We ran PBEsol on HSE06 geometries on a defect pair of the F interstitial and an As atom occupying a N lattice site ($\mathrm{F_{i}}$–$\mathrm{As_{N}}$) in GaN (charge 0, spin 1/2, about Cs symmetry, nucleus: Ga with 3 N at 1.93 to 1.95 Å, 1 F at 2.15 Å and 1 As at 2.40 Å, 2.4 Å from the atom with the most spin) (remark: this charge is never the stable one) and found that its quadrupole coupling eQVzz/h of ⁶⁹Ga is 35.2 MHz and its net spin on the atom (in its Voronoi cell) is 0.046 electrons.
When a Pd atom occupying a Ga lattice site (PdGa) in β-Ga$_{2}$O$_{3}$ (charge -1, spin 1, on the Ga site with 6 O at a mean 2.00 Å, about Cs symmetry, nucleus: Ga with 6 O at 1.95 to 2.10 Å, 3.1 Å from the atom with the most spin, mean of 2 alike) is calculated with r2SCAN on HSE06 geometries, the quadrupole coupling eQVzz/h of ⁶⁹Ga is 13.3 MHz and the net spin on the atom (in its Voronoi cell) is -0.002 electrons.
We ran r2SCAN on HSE06 geometries on an Ir atom occupying a Ga lattice site (IrGa) in InGaZnO$_{4}$ in P2/m (Ga and Zn ordered in rows, charge 0, spin 1, about Cs symmetry, nucleus: Ga with 5 O at 1.91 to 2.04 Å, 3.12 Å from the atom with the most spin) and found that its quadrupole coupling eQVzz/h of ⁶⁹Ga is 11.2 MHz and its net spin on the atom (in its Voronoi cell) is -0.002 electrons.